Calculated properties

Compound  Symmetry  Case  Method  Ionization energy [eV]
rhombohedral MgS₂(11-20) surface  R-3m  3.9 Å thick film  rVV10  5.70